Simulation summary

Task: estimate the r2SCAN result for La2W19O57 (space group P-1).
Answer: density 7.34 g cm⁻³, E_hull (compound itself excluded from the hull) 0 meV/atom, atomisation energy per atom 6.55 eV atom⁻¹ and density of states at the Fermi level 0.13 per eV per atom

Q: What does r2SCAN+rVV10 give for PdAuIn2 (space group Fm-3m)?
A: The density is 12.06 g cm⁻³, the E_hull (compound itself excluded from the hull) is 91 meV/atom, the atomisation energy per atom is 3.72 eV atom⁻¹ and the density of states at the Fermi level is 0.22 per eV per atom.

Q: What does r2SCAN give for HfZr5C5 (space group C2/m) (without spin polarization)?
A: The density is 7.41 g cm⁻³, the atomisation energy per atom is 7.56 eV atom⁻¹ and the density of states at the Fermi level is 0.323 per eV per atom.

Task: estimate the r2SCAN result for NbSbO4 (space group Pna21).
Answer: density 5.66 g cm⁻³, E_hull (compound itself excluded from the hull) -32 meV/atom and atomisation energy per atom 5.69 eV atom⁻¹
Experimentally, it has a density of 5.68 g/cm³ (stibiocolumbite, calculated from unit cell, X-ray).

Task: estimate the r2SCAN result for TaCoB (space group P-62m).
Answer: density 12.76 g cm⁻³, E_hull (compound itself excluded from the hull) -24 meV/atom, atomisation energy per atom 6.91 eV atom⁻¹ and density of states at the Fermi level 0.36 per eV per atom

Q: What does r2SCAN give for Ba2Hf7O16 (space group R-3)?
A: The density is 9.17 g cm⁻³, the E_hull (compound itself excluded from the hull) is 47 meV/atom and the atomisation energy per atom is 7.49 eV atom⁻¹.

Q: What does r2SCAN+rVV10 give for AuSiP (space group R3m)?
A: The density is 7.07 g cm⁻³, the E_hull (compound itself excluded from the hull) is -92 meV/atom and the atomisation energy per atom is 4.27 eV atom⁻¹.

Task: estimate the r2SCAN result for Ca6ZnHf(BO3)6 (space group R-3) (without spin polarization).
Answer: density 3.92 g cm⁻³ and atomisation energy per atom 6.38 eV atom⁻¹